DFT results

formula	symmetry	case	method	highest spin magnetic moment among all atomic sites [μ_B]
CuEuSCl	P4/nmm, No. 129	-	HSE06	6.714
NaCuMnSe2	Cm	+1.6% biaxial strain in the (001) plane	HSE06	4.401